First-principles data

crystal & space group & system & method & result \\
\hline
monoclinic Ca1 Fe1 Mg1 Na1 O12 Si4 & C2 & - & r2SCAN+U & atomic volume 10.9 Å³/atom \\
orthorhombic In1 Te2 Y3 & Immm & temperature: 300, mass of: Te, mass: 16.0 & Boltzmann equation in the hybrid HSE06, with Te's mass set to 16 & mean frequency-normalised phonon broadening at room temperature from HSE06 Boltzmann transport with one element's atomic mass artificially changed 0.55 %; wave-like tunneling fraction of κ$_{L}$ at room temperature from the HSE06 Boltzmann transport equation with one element's atomic mass altered 0.75 %; four-phonon scattering fraction for heat-carrying phonons at room temperature (BTE, HSE06, one element's mass changed) 16.1 %; Λ$_{50}$% of κ$_{L}$ accumulation (300 K, BTE, HSE06, one element's mass changed) 49.3 nm \\